{"formula": "substitutional C on the O site near the a-SiO₂/a-InGaZnO₄ interface, model 2", "case": "depth in a-InGaZnO₄ = 4.0 Å, relative to interface 1", "xc": "DFT-r2SCAN", "remark": "one site in one model; one charge is only metastable; the glass itself may hold the carrier; includes a wider rearrangement of the stack; the same calculation in HSE06 missed its lab check", "(+1/0) charge transition level above the VBM of amorphous InGaZnO₄ [eV]": 1.57}
{"formula": "an O vacancy near the interface of amorphous Al2O3 on amorphous InGaZnO4", "case": "2.0 Å into the amorphous Al2O3 from interface 1, at a site bonded to 2 Al + 1 In", "xc": "TASK", "remark": "one site in one model; one charge is only metastable; a lower structure may be missing; the same calculation in HSE06 missed its lab check", "(+2/+1) charge transition level above the VBM of amorphous InGaZnO₄ [eV]": 2.71}